Computed values

We ran PET-OMat-S (machine-learned potential) on Ti2CoCu (P4/mmm) and found that its stiffness matrix element C44 is 37.59 GPa.
When AlBNP (P-6m2) (+3% uniaxial strain along [11-20], other dimensions held) is calculated with PBE+D3(BJ), the E_strain is 16.62 meV/atom and the longitudinal stress in uniaxial tension (+) or compression (−) is 12.29 GPa.
We ran DFT-PBE on Ru2CoNiSi8 (R3m) (remark: doubtful: it includes the strain energy of another functional's geometry) and found that its heat of formation is -0.34 eV per atom.
We ran PBE+D3(BJ) on a sheet of Sr2CuO2I2 and found that its work function Φ is 5.96 eV.
We ran HSE03 on YLu3Ni4Sb4 (P-43m) (at 3 GPa) and found that its calculated band-gap energy is 0.27 eV.
We ran DFT-PBEsol on WCrCN (I-4m2) and found that its unit-cell edge length a is 4.210 Å, its unit cell dimension c is 8.465 Å, its density is 11.59 g/cm^3 and its average nearest-neighbour interatomic distance is 2.065 Å.
When FeBF5 (P4/n) is calculated with PBE+U, the magnetization M is 0.00 μ_B/atom.
We ran DFT-PBEsol on CaB2PtO6 (R-3) and found that its harmonic average of the effective mass of holes over crystal directions is 2.302 m_e.
When ordered Ge0.125Si0.875 (R3m) (+2% biaxial strain in the (0001) plane) is calculated with GFN1-xTB (tight binding), the cell volume per atom is 22.9 Å³ per atom.
We ran DFT-PBEsol on Hf3Zr2C4N (Cm) (-3% biaxial strain in the (100) plane) and found that its unit-cell edge length a is 10.89 Å, its b is 3.163 Å, its unit cell dimension c is 7.748 Å, its density is 11.05 g/cm^3, its average nearest-neighbour interatomic distance is 2.246 Å and its minimum first-shell distance around Zr is 2.254 Å.
We ran PBE+D3(BJ) on Mg2AsI (R3m) (-3% biaxial strain in the (0001) plane) and found that its cell volume per atom is 29.5 Å³ per atom.
We ran DFT-PBEsol on a freestanding sheet of Pb4S2SeTe and found that its m_e* is 0.15 m_e.
When InGa2AlO6 (R3) (-3% uniaxial strain along [0001]) is calculated with DFT-PBEsol (remark: doubtful), the harmonic average of the effective mass of holes over crystal directions is 1.724 m_e.
When TiSi2GeO8 (P-1) is calculated with MACE-MPA-0 (machine-learned potential), the cell volume per atom is 9.0 Å³ per atom.
We ran CHGNet 0.3.0 (machine-learned potential) on γ-Si3N4 (Fd-3m) (+1% biaxial strain in the (001) plane) and found that its E_strain is 1.585 meV/atom and its direction-averaged in-plane stress σ_ip (positive for tension) is 3.029 GPa.
When ordered Sn0.75Ge0.25Se (I4/mmm) is calculated with DFT-HSE06, the calculated band-gap energy is 0.00 eV.
We ran DFT-r2SCAN on ordered Mg0.5Zn0.5O (P3m1) (-2% biaxial strain in the (10-10) plane) and found that its wavenumber of the lowest-lying optical phonon at the Brillouin zone centre (negative if imaginary) is 81.70 cm^-1, its mean high-frequency relative permittivity is 3.706 and its zero-frequency electronic refractive index (directional average) is 1.925.
We ran GFN1-xTB (tight binding) on GeSi5C5Sn (P3m1) (-0.5% biaxial strain in the (0001) plane) and found that its near-Fermi-level density of states (DOS, window half-width ≈ 0.4 eV) is 0.080 states/eV per atom, its E_strain is 0.822 meV/atom and its direction-averaged in-plane stress σ_ip (positive for tension) is -1.850 GPa.
We ran DFT-r2SCAN on Ca3Pb (Pm-3m) (-1% biaxial strain in the (110) plane) and found that its E_strain is 1.695 meV/atom and its direction-averaged in-plane stress σ_ip (positive for tension) is -0.792 GPa.
When Ba2ZrTiO6 (P4/mmm) (-1.2% uniaxial strain along [110]) is calculated with DFT-PBE, the cell volume per atom is 14.1 Å³ per atom.
When MnIn2O4 (Fd-3m) (-0.75% biaxial strain in the (001) plane) is calculated with DFT-PBE, the density is 6.138 g/cm^3, the average nearest-neighbour interatomic distance is 2.122 Å, the minimum first-shell distance around In is 2.206 Å, the distance from indium to the furthest atom in its first coordination sphere is 2.220 Å and the relative change in the (001) interplanar spacing is 0.858 %.
When TiMoN2 (P-6) (+1% uniaxial strain along [11-20]) is calculated with DFT-PBE (remark: doubtful), the near-Fermi-level density of states (DOS, window half-width ≈ 0.4 eV) is 0.241 states/eV per atom.
We ran PBE+U on RbAg7Fe2O6 (C2/m) and found that its cell volume per atom is 16.6 Å³ per atom.
We ran DFT-PBE on a freestanding sheet of ordered In0.5Ga0.5Se (remark: doubtful) and found that its ionization potential (IP) is 5.84 eV.